We ran DFT-HSE06 on Ba3Sc2HfO9 in P-3m1 and found that its calculated Eg (one spin channel) is 5.97 eV.
When the sodium nickel chromium selenide Na4NiCr3Se8 in R-3m is calculated with DFT-r2SCAN, the main component Vzz of the EFG tensor at Ni is 0.96 ×10²¹ V/m², the ηQ(Ni) is 0.00, the magnitude of the Ni quadrupole coupling constant is 3.75 MHz, the highest nuclear quadrupole resonance frequency of nickel is 1.88 MHz, the main component Vzz of the EFG tensor at Cr is 0.96 ×10²¹ V/m² and the ηQ(Cr) is 0.51.
When Na2Cu(CO3)(PO4) in P2_1/m is calculated with DFT-r2SCAN, the number of electrons in occupied 3d states per Cu atom is 9.0, the copper 3d band centre (filled states only, valence band top at zero) is -2.94 eV, the number of electrons in occupied 2p states per C atom is 1.3, the carbon 2p band centre (filled states only, valence band top at zero) is -5.83 eV, the number of electrons in occupied 3p states per P atom is 1.0 and the phosphorus 3p band centre (filled states only, valence band top at zero) is -4.95 eV.
We ran DFT-r2SCAN on MoMn2GaN in P4/mmm and found that its shear modulus μ is 84.2 GPa, its modulus of elasticity is 215 GPa, its Poisson coefficient is 0.28, its ρ is 7.59 g/cm^3, its modulus of hydrostatic compression is 157 GPa and its universal anisotropic index is 0.31.
We ran DFT-r2SCAN on CsIF4 in I4/mcm and found that its m*h,∥c is 28 m_0.
When the cesium thallium iron chloride Cs3TlFe2Cl8 in C2 is calculated with r²SCAN+U+rVV10 shifted to the HSE06 gap, the direct absorption edge (α = 1 μm⁻¹) is 3.84 eV, the calculated absorption edge offset above Eg is 0.04 eV, the direct absorption edge (α = 10 μm⁻¹) is 4.69 eV, the 589 nm absorption coefficient due to k-conserving transitions is 0.00 per μm and the photovoltaic efficiency limit of a 0.5 μm film from direct optical transitions is 0.1 %.
We ran DFT-r2SCAN on LaMgAg4Al2 intermetallic in R-3m and found that its average partial charge on lanthanum by Bader partitioning is 1.53 e, its average partial charge on magnesium by Bader partitioning is 1.58 e, its average partial charge on silver by Bader partitioning is -1.17 e and its average partial charge on aluminum by Bader partitioning is 0.78 e.
We ran DFT-r2SCAN on LaMgGa3 in Cmcm and found that its number of electrons in occupied 4p states per Ga atom is 2.4 and its Ga 4p-band center vs. EF (occupied states) is -2.39 eV.